DFT results

monoclinic Na3Ir3Se5S (#8) by r²SCAN (remark: doubtful) → hole effective mass (harmonic mean over directions) 0.975 m0
trigonal Pb3HgSe2Te2 (#156) by vdW-DF3-opt1 (remark: doubtful) → hole effective mass (harmonic mean over directions) 0.486 m0
trigonal GeSn2C3 (#156) by GGA-PBEsol → hole effective mass (harmonic mean over directions) 0.309 m0, Hill shear modulus 100.1 GPa, E_VRH 244.6 GPa, single-crystal elastic constant C11 286.5 GPa, single-crystal elastic constant C12 87.14 GPa
monoclinic CsHSe (#6) by rev-vdW-DF2 (remark: doubtful) → hole effective mass (harmonic mean over directions) 0.901 m0
rhombohedral ScHBrI (#160) by LDA → hole effective mass (harmonic mean over directions) 0.897 m0, Hill shear modulus 22.67 GPa, E_VRH 56.40 GPa, single-crystal elastic constant C11 122.2 GPa, single-crystal elastic constant C12 29.44 GPa
Cs2CaICl3 (Immm) by HSE06 (remark: doubtful) → hole effective mass (harmonic mean over directions) 1.771 m0
Ca2AlNbO6 (I4/m) by HSE06 (remark: doubtful) → hole effective mass (harmonic mean over directions) 1.651 m0
triclinic ordered Ba0.5Ca0.5Ge2O5 (#1) by vdW-DF3-opt2 (remark: doubtful) → hole effective mass (harmonic mean over directions) 3.155 m0
trigonal Ga3Al3P4As2 (#156) by GGA-PBEsol → hole effective mass (harmonic mean over directions) 0.251 m0, Hill shear modulus 46.27 GPa, E_VRH 116.4 GPa, single-crystal elastic constant C11 150.2 GPa, single-crystal elastic constant C12 49.26 GPa
orthorhombic ordered LiBr0.25Cl0.75 (#38) by GGA-PBEsol (remark: doubtful) → hole effective mass (harmonic mean over directions) 1.539 m0
triclinic cadmium magnesium zinc telluride (Cd2MgZn3Te6) (#1) by PBEsol+U → hole effective mass (harmonic mean over directions) 0.211 m0
monoclinic calcium niobium vanadium oxide (Ca3NbVO8) (#8) by N12 → hole effective mass (harmonic mean over directions) 2.579 m0